Relaxed structures from a DFT study of the ligand transfer F* + AlCl(CH3)2 → CH3* + AlFCl(CH3), which hands CH3 to a top Y atom (originally bonded to 8 F) on YF3(010)

They can include metastable forms and reference structures, such as a clean host or a free molecule. Learned potentials proposed many of the starting structures, and made any amorphous part.

A slab (AlC2ClF108H6Y36), relaxed in r2SCAN+rVV10 with the first 36 atoms held:
154
Lattice="13.0249 0 0 4.3416 12.7437 0 0 0 27.5" pbc="T T F"
F 1.567 1.014 6
F 5.909 1.014 6
F 10.25 1.014 6
F 4.946 4.2 6
F 9.287 4.2 6
F 13.629 4.2 6
F 5.909 7.386 6
F 10.25 7.386 6
F 14.592 7.386 6
F 4.946 10.572 6
F 9.287 10.572 6
F 13.629 10.572 6
F 3.89 0.137 7.216
F 8.231 0.137 7.216
F 12.573 0.137 7.216
F 2.623 3.323 7.216
F 6.965 3.323 7.216
F 11.306 3.323 7.216
F 3.889 6.509 7.216
F 8.231 6.509 7.216
F 12.573 6.509 7.216
F 6.965 9.695 7.216
F 11.306 9.695 7.216
F 15.648 9.695 7.216
Y 4.694 2.387 7.258
Y 9.035 2.386 7.258
Y 13.377 2.387 7.258
Y 6.161 5.572 7.258
Y 10.502 5.572 7.258
Y 14.844 5.572 7.258
Y 4.694 8.758 7.258
Y 9.035 8.758 7.258
Y 13.377 8.758 7.258
Y 6.161 11.944 7.258
Y 10.502 11.944 7.258
Y 14.844 11.944 7.258
F 1.62 1.059 8.569
F 5.963 1.055 8.57
F 10.305 1.059 8.569
F 4.894 4.247 8.569
F 9.234 4.245 8.57
F 13.574 4.246 8.571
F 5.958 7.427 8.57
F 10.301 7.429 8.578
F 14.64 7.431 8.574
F 4.895 10.611 8.572
F 9.232 10.616 8.567
F 13.578 10.609 8.577
F 3.819 2.144 9.383
F 8.165 2.138 9.387
F 12.507 2.144 9.389
F 2.692 5.334 9.391
F 7.038 5.329 9.392
F 11.371 5.333 9.405
F 3.82 8.509 9.396
F 8.154 8.514 9.382
F 12.5 8.51 9.407
F 7.029 11.702 9.381
F 11.375 11.688 9.396
F 15.722 11.7 9.384
Y 2.461 0.837 10.68
Y 6.806 0.822 10.68
Y 11.147 0.835 10.676
F 1.795 3.05 10.684
F 6.141 3.046 10.676
F 10.481 3.051 10.678
Y 4.054 4.02 10.68
Y 8.393 4.016 10.68
Y 12.735 4.021 10.685
F 4.725 6.231 10.691
F 9.066 6.235 10.701
F 13.394 6.232 10.688
Y 6.797 7.202 10.679
Y 11.145 7.21 10.712
Y 15.468 7.21 10.698
F 6.138 9.418 10.688
F 10.462 9.41 10.696
F 14.823 9.421 10.686
Y 4.049 10.387 10.683
Y 8.385 10.398 10.664
Y 12.738 10.374 10.714
F 4.717 12.606 10.681
F 9.056 12.603 10.672
F 13.402 12.599 10.69
F 3.831 2.137 11.964
F 8.158 2.138 11.965
F 12.506 2.149 11.978
F 2.69 5.328 11.968
F 7.047 5.332 11.986
F 11.383 5.327 12.005
F 3.814 8.508 11.987
F 8.184 8.51 11.955
F 12.479 8.507 12.012
F 7.021 11.699 11.965
F 11.372 11.689 11.983
F 15.712 11.701 11.963
F 5.96 1.042 12.791
F 1.628 1.062 12.789
F 10.308 1.075 12.781
F 4.898 4.242 12.785
F 9.25 4.226 12.792
F 13.571 4.255 12.803
F 5.99 7.45 12.799
F 14.609 7.426 12.812
F 4.875 10.616 12.799
F 9.211 10.638 12.782
F 13.577 10.59 12.821
F 10.307 7.398 12.887
F 3.892 0.132 14.146
F 12.593 0.146 14.142
F 8.217 0.159 14.122
Y 4.702 2.382 14.1
Y 9 2.359 14.097
Y 13.397 2.388 14.108
F 2.641 3.309 14.118
F 6.941 3.306 14.124
Y 10.525 5.5 14.129
Y 6.165 5.575 14.107
Y 14.883 5.567 14.1
F 3.945 6.48 14.097
Y 4.676 8.753 14.117
Y 8.982 8.796 14.051
F 6.948 9.7 14.111
F 11.262 9.69 14.139
Y 6.157 11.949 14.105
Y 10.506 11.936 14.119
Y 14.861 11.957 14.086
F 11.318 3.336 14.176
F 8.252 6.522 14.189
F 12.546 6.522 14.249
F 15.65 9.704 14.186
Y 13.374 8.764 14.255
F 10.249 1.026 15.346
F 9.209 4.18 15.334
F 14.753 7.354 15.331
F 1.583 1.018 15.364
F 5.914 1.008 15.366
F 4.947 4.201 15.359
F 13.693 4.182 15.366
F 5.913 7.393 15.367
F 4.965 10.569 15.368
F 9.246 10.558 15.354
F 13.645 10.695 15.353
F 10.159 7.429 15.502
H 11.867 4.986 16.462
Cl 12.484 8.59 17
Al 10.742 7.275 17.226
C 11.269 5.39 17.289
H 10.437 4.706 17.469
H 9.129 9.101 17.977
H 11.951 5.289 18.142
H 8.401 7.514 18.237
C 9.338 8.076 18.302
H 9.598 8.132 19.362
